Simulation summary

Within HSE, Ba<sub>2</sub>DyBiO<sub>6</sub> [Fm-3m] (remark: 4f levels left out) is found to have a calculated energy band gap of 3.77 eV.
BaHoCo4O7 [Cmc21] was studied in r2SCAN+U, where its average Bader volume per Ba atom equals 24.7 Å3, its average Bader volume per Ho atom equals 13.0 Å3, its average Bader volume per Co atom equals 10.6 Å3 and its average Bader volume per O atom equals 13.9 Å3.
Within r2SCAN+rVV10, RbTlCdO<sub>2</sub> [C2/m] is found to have an effective mass of electrons of 0.50 m₀.
Within r²SCAN, Zr<sub>5</sub>Sb<sub>3</sub>As [P6<sub>3</sub>/mcm] is found to have an unscreened Drude plasma frequency ħω_p of 3.24 eV, an unscreened plasma energy (minimum over polarisation directions) of 2.90 eV, a lowest plasmon excitation energy of 18.12 eV, a localised surface plasmon Q factor (−ε<sub>1</sub>/ε<sub>2</sub>) for 633 nm light of 0.33, a solar absorptivity of the opaque material of 43 % and a luminous transmittance T<sub>lum</sub> for a 10 nm thin film of 32 %.
Within r²SCAN, La<sub>2</sub>Cu<sub>4</sub>InAl<sub>3</sub> [P-4m2] is found to have an interband contribution to ε<sub>2</sub> at 0.5 eV of 65, an interband contribution to ε<sub>2</sub> at 0.75 eV of 36, an interband contribution to ε<sub>2</sub> at 1 eV of 29, an interband contribution to ε<sub>2</sub> at 1.25 eV of 21, an interband contribution to ε<sub>2</sub> at 1.5 eV of 15 and an interband contribution to ε<sub>2</sub> at 2 eV of 14.
MgHf2In [P4/mmm] was studied in r²SCAN, where its ω<sub>p</sub> equals 4.53 eV, its rms Fermi velocity ⟨v_F²⟩^(1/2) equals 4.41 ×10⁵ m/s, its bulk resistivity × electron mean free path equals 11.4 ×10⁻¹⁶ Ω m², its ħω_p,min equals 3.60 eV, its largest principal plasma frequency equals 4.93 eV and its ρ × λ (best axis) equals 9.90 ×10⁻¹⁶ Ω m².
Within r2SCAN+U+rVV10, CuNiI<sub>4</sub> [C2] is found to have a magnetic polarization J of 0.072 T and a spin polarization P at the Fermi energy of 59 %.
Within r2SCAN+U, CuMgMn<sub>3</sub>O<sub>8</sub> [Cm] is found to have an E(VB) − E(VB−1) in the spin channel of the valence-band maximum of 0.55 eV.